| crystal | space group | system | method | remark | result |
|---|---|---|---|---|---|
| α-Al2O3(0001) (hydroxylated, bridging OH: 15.3 nm⁻²) | - | band of the O-H stretch of weakly hydrogen-bonded OH bonded to two Al (one mode per cell) at the reacting site before the step O-HfCl3* + H2O → O-HfCl2(OH)* + HCl (earlier: HfCl4 binds at O-H and loses Cl as HCl), simulation cell of 1.4 nm² | rev-vdW-DF2 | - | avg. bond length (stretching bonds) 0.975 Å |
| amorphous 1:2:1 indium-gallium-zinc oxide | - | O atom (bonded to 2 In and 2 Ga at 1.87 to 2.48 Å), melt-quench model no. 1, without defects | r2SCAN with semicore states | such values missed their lab check; a learned potential made the glass | ¹⁷O quadrupolar coupling constant C_Q 2.70 MHz |
| α-cristobalite SiO2(101) with 2.4 OSiMe3 and 2.4 OH per nm² | - | O atom (in O2; bonded to O, and to C of the surface; accepting an H bond from O) of reacted O2 (turned into CH3O2 (with CH3 from the slab, on Si)), coverage 0.61 per nm² | HSE06 ΔSCF on r2SCAN+rVV10 geometries | its lab check passed, but had no case like this; one of several forms of this termination; other products may be lower; less sure, as electrons probably drifted into a level that the hole pulls down | O 1s core-electron binding energy (CEBE) from the adsorbate-free substrate's vacuum level on a scale anchored to one measured line 539.08 eV; O 1s binding energy shift relative to the substrate peak 1.85 eV |
| otherwise H-passivated Si(001)-2×1 surface | - | reaction SiH3* + H* → SiH2* + H2(g) (elimination from an adsorbed fragment; the group's H leaves with the other site's H) at the two atoms of one dimer (Si-SiH3 and Si-H), surface supercell of 2.36 nm² | ωB97M-V//r2SCAN+rVV10 | not checked against measurements | activation energy E_a 3.19 eV; overall kinetic barrier for reaction and desorption (largest cumulative climb between any state and a later one) 3.19 eV |
| 2H-WS2 | P63/mmc | I on S's site | r2SCAN+rVV10 | this charge state isn't settled | Q_Bader(I), q = -1 -0.21 e |
| polar Pca2₁ phase of ZrO2 with 3.12 cat.% Ge | - | mechanically free, single Zr31GeO64 SQS, monodomain, long axis as 1, polarization as 3, sign of P taken from the fluorite reference | r2SCAN | not checked against measurements | 33 component of the piezoelectric strain tensor d -1.9 pm/V; 31 component of the piezoelectric strain tensor d -5.3 pm/V; 32 component of the piezoelectric strain tensor d -2.9 pm/V; 15 component of the piezoelectric strain tensor d -5.2 pm/V; 24 component of the piezoelectric strain tensor d 10.9 pm/V; clamped-film piezoelectric coefficient d33,f along c -4.14 pm/V |
| two-atom system of uncharged V and Rh in free space | - | energetically most favorable electronic state identified | scalar-relativistic r2SCAN | - | highest occupied molecular orbital energy at a separation of 0.6 Å -3.07 eV; highest occupied molecular orbital energy at a separation of 0.7 Å -3.85 eV; highest occupied molecular orbital energy at a separation of 0.8 Å -3.94 eV; highest occupied molecular orbital energy at a separation of 0.9 Å -4.11 eV; highest occupied molecular orbital energy at a separation of 1 Å -2.91 eV; highest occupied molecular orbital energy at a separation of 1.1 Å -3.30 eV |
| gaseous LaCl2(NHMe) | - | name: dichloro(methylamido)lanthanum | ωB97M-V without VV10//ωB97X-D3(BJ) | not checked against measurements | rotationally averaged electronic polarisability in the static limit 14.3 Å³ |
| AlN (aluminium nitride) | #186 | primary knock-on nitrogen atom, B4 (wurtzite) structure, knock-on atom with 4 bonds to Al, 192-atom box at 0 K, impulse tilted about 3° from one bond and directed towards its other end, 3° from aiming at a first neighbour, at 71° to the c axis, Al atom at forward distance 1.9 Å and lateral offset 0.1 Å, one simulation with 39.1 eV initial kinetic energy | PBEsol on r2SCAN geometries | not checked against measurements | excess energy of the relaxed damaged cell over the undamaged cell 11.11 eV |
| scandium-doped ZrO2 in the polar Pca2_1 phase, Sc on 6.25% of cation sites with compensating V_O on 1.56% of O sites | - | ε = +3% (biaxial), (111) film, Zr30Sc2O63 SQS supercell, uniform P reversal along the tetragonal-mediated path | HSE06 on r2SCAN+rVV10 geometries | the polar phase is strongly distorted; the tetragonal structure is distorted | calculated energy gap (at the transition state) 5.25 eV |
| the reaction CH3CHNCH3* → CH3CNCH3* + H* on Sc/Si-terminated ScSi(010) (axes c < a < b) | - | - | optB88-vdW//rev-vdW-DF2 | not checked against measurements; the program warned about an electronic state | ΔE of reaction with adsorbates at infinite separation -0.03 eV |
| Sn_W in a-WN | - | mean value over the sites sampled | RPBE on r2SCAN geometries | not checked against measurements; a learned potential made the glass | site-substitution energy against elemental bulk Sn and W 2.32 eV |
| reduced-density amorphous InGaZnO4 (ρ = 4.75 g cm⁻³) | - | O atom (bonded to 1 In and 2 Zn; 3.08 Å from the defect) at an O vacancy holding one H (charge -1; as H on metal; the missing O was bonded to 1 In and 2 Ga; nearest metals Ga at 1.6 Å, Ga at 1.8 Å, In at 2.3 Å, Zn at 3.2 Å and Zn at 3.2 Å) | HSE06 on r2SCAN geometries | such values missed their lab check; a learned potential made the glass; metals trap two of the electrons, and in HSE06 such forms are almost never as stable as charge +1 | ¹⁷O quadrupolar coupling constant C_Q 4.10 MHz |
| Si at the Σ3 (112)[1-10] symmetric tilt grain boundary in fcc Ir | - | substituting for Ir, 2.76 solute atoms per nm² | PBEsol + Landauer transport | the same calculation in r2SCAN missed its lab check on pure metals' clean boundaries; may not be converged | change in specific resistance relative to the clean grain boundary 0.13 fΩ m²; RA 0.693 fΩ m²; mean electron reflection probability 58.1 %; area-normalised Landauer conductance, G/A 0.8391 ×10¹⁵ S/m² |
| F_O defect in a-In-Ga-Zn-O with a cation ratio of In:Ga:Zn = 4:2:3 | - | parent site O, CN = 3: Ga 1.85 Å, In 2.09 Å, In 2.14 Å, Fermi level: CBM, references: ½F2, ½O2 | DD-PBE0 | a learned potential made the glass; not checked against measurements; one site in one model | energy required to form the defect in charge state +1 -0.71 eV; energy required to form the defect in charge state -1 -0.09 eV |
| dissociative electron attachment to gas-phase TiI producing Ti⁻ and I | - | - | CCSD(T)//ωB97X-D3(BJ) | not checked against measurements; includes a large, rough spin-orbit shift | thermochemical reaction threshold ΔE(0 K) 2.86 eV |